According to r2SCAN+rVV10, wurtzite Al<sub>0.75</sub>Sc<sub>0.25</sub>N with substitutional Be (4.17% of cations) and substitutional O (4.17% of anions) (stress-free, one Al<sub>34</sub>Sc<sub>12</sub>Be<sub>2</sub>N<sub>46</sub>O<sub>2</sub> SQS, homogeneous ferroelectric reversal along the path through the layered-hexagonal nonpolar reference) has an average anion displacement during polarization switching, measured against the cations of 1.087 Å and a mean effective charge of an anion over its switching displacement of -2.95 e. At the HSE06 on r2SCAN geometries level, an In atom (neighbours O at 2.15, 2.20, 2.23, 2.24 and 2.27 Å; H at 1.93 Å; nearest metal In at 3.15 Å; 1.93 Å from the defect) at interstitial H (charge -1; as H on metal; nearest metals In at 1.9 Å, In at 2.0 Å, In at 3.6 Å, In at 3.7 Å and In at 3.7 Å) in amorphous InGaZnO4 of low density (5.53 g/cm³) (remark: such values missed their lab check, which had only other elements; a learned potential made the glass; usually not the lowest form at this charge) shows a QCC C_Q for In-115 of -133 MHz and a η<sub>Q</sub> of 0.59. At the HSE06-D3(BJ)//r2SCAN+rVV10 level, the reaction Hf* + 4 F* + 2 pyridine(g) → Hf vacancy + HfF4(py)2(g) (py = pyridine) at a top Hf atom (originally bonded to 5 F and 1 O) on amorphous HfO2 with 6.7 F per nm² (1.19 nm² cell) (remark: not checked against measurements; one patch of a glass that a learned potential made; the surface is metastable, as it has a lower form) shows an energy change of the overall reaction per etched atom of 1.86 eV. At the r²SCAN level, an O atom (bonded to 4 In at 2.15 to 2.30 Å) in amorphous multicomponent oxide with In, Ga and Zn cations in a mole ratio of 3:1:1 (no defects, quench #2) (remark: such values missed their lab check; a learned potential made the glass) shows a C_Q (e²qQ/h) of ¹⁷O of 3.63 MHz and a η<sub>Q</sub> of 0.21. At the ωB97M-V//ωB97X-D3(BJ) level, the unimolecular decomposition of SiOBr(g) to SiO(g) and Br(g) (remark: not checked against measurements) shows a dissociation energy at 0 K of 1.04 eV. According to TASK on r2SCAN geometries, F-43m 3C-SiC with Te impurities filling 3.12% of the C sites (N_Te = 1.5×10²¹ cm⁻³) (periodic neutral impurities, r2SCAN lattice of the undoped host, spin-orbit coupling neglected) (remark: not checked against measurements) has a root-mean-square matrix element for electron scattering by dopants, multiplied by the cell volume, at wavevector transfer 1.44 Å⁻¹ and 0.00 eV from the band edge of 210 eV Å³. At the HSE06 level, Re on Zr's site in monoclinic ZrO2 (P21/c) (net spin 1 μB at charge +2 and 2 μB at charge +1) (remark: such energies were too low in their lab check) shows a vertical emission energy for radiative capture of an electron by the defect in charge state +2 of 2.25 eV and a Franck-Condon photoionization energy for electron release from charge +1 of 4.24 eV. According to ωB97M-V//ωB97X-D3(BJ), gaseous MoCp2(OH) (name: bis(cyclopentadienyl)(hydroxo)molybdenum) has a ground-state spin multiplicity (2S + 1) of 2. According to rev-vdW-DF2//r2SCAN+rVV10, the reaction Si2H6(g) → SiH3* + SiH3* (dissociative adsorption) at the two atoms of one dimer (bare Si and bare Si) on otherwise H-covered Si(001)-2×1, with one C atom just under the site (2.36 nm² cell) (remark: not checked against measurements) has a binding energy before reaction (negative if bound) of -0.47 eV and an overall reaction energy, from the separated reactants to the product of -2.50 eV. At the HSE06 level, H_i near the a-Al<sub>2</sub>O<sub>3</sub>/a-InGa<sub>3</sub>Zn<sub>2</sub>O<sub>8</sub> interface (2.4 Å from interface 2 in a-Al<sub>2</sub>O<sub>3</sub>, bonded to 1 O for q = +1 and to 2 Al for q = -1) (remark: one site in one model; this method missed its lab check) shows an isotropic H-1 hyperfine coupling constant of the atom with the largest spin density, charge state 0 of 1037.6 MHz. At the r²SCAN level, an In atom (bonded to 6 O at 2.14 to 2.26 Å) in amorphous In-Ga-Zn oxide (In:Ga:Zn = 5:1:6) (defect-free, quenched sample 4) (remark: such values missed their lab check, which had only other elements; a learned potential made the glass) shows a QCC C_Q for In-115 of 128 MHz and a η<sub>Q</sub> of 0.56. According to B3LYP-D4/C-PCM with no outer waters, the [NiCl<sub>2</sub>(H<sub>2</sub>O)<sub>4</sub>]⁺ cation in water (six-coordinate octahedral, total spin 1/2) (remark: spin-contaminated) has a shortest Ni–Cl bond length of 2.397 Å, a maximum Ni–Cl bond length of 2.404 Å, a d<sub>min</sub>(Ni–OH2) of 2.068 Å and a maximum Ni–O(water) bond length of 2.087 Å. According to r2SCAN+rVV10, one Rh atom on free-standing pristine monolayer h-BN (where it lands, in a periodic sheet of 72 atoms) has an E<sub>HOMO</sub> − E<sub>vac</sub> (atom side) of -4.16 eV and a lowest unoccupied molecular orbital (LUMO) energy with respect to the vacuum on the atom's side of the sheet of -3.01 eV. According to HSE06 on r2SCAN geometries, an O atom (bonded to 2 Ga and 1 Zn; 2.91 Å from the defect) at an O vacancy (charge 0; the missing O was bonded to 1 Ga and 2 Zn; nearest metals Ga at 1.5 Å, Zn at 1.7 Å, Zn at 1.7 Å, Zn at 3.4 Å and Zn at 3.4 Å) in amorphous In-Ga-Zn oxide (In:Ga:Zn = 1:1:4) (remark: such values missed their lab check; a learned potential made the glass) has a C_Q (e²qQ/h) of ¹⁷O of 4.71 MHz. At the ωB97X-D3(BJ) level, the Ga(CH<sub>3</sub>)<sub>3</sub> + H<sub>2</sub>O<sub>2</sub> → Ga(CH<sub>3</sub>)<sub>2</sub>(OOH) + CH<sub>4</sub> protolysis transition state in the gas phase (reaction path with 2S+1 = 1) shows a magnitude of the imaginary wavenumber of 1241 1/cm and an overall charge on the first reactant's atoms by Hirshfeld (stockholder) partitioning of 0.08 e. At the a collision-limit estimate on r2SCAN-D4//PBE0-D3(BJ) level, the gas-phase reaction CuCp(PEt3) → CuCp + PEt3 (remark: not checked against measurements) shows an upper limit of log10 k∞ (k∞ in s⁻¹) at 200 °C of -11.4, an upper limit of log10 k∞ (k∞ in s⁻¹) at 300 °C of -6.2 and an upper limit of log10 k∞ (k∞ in s⁻¹) at 400 °C of -2.6.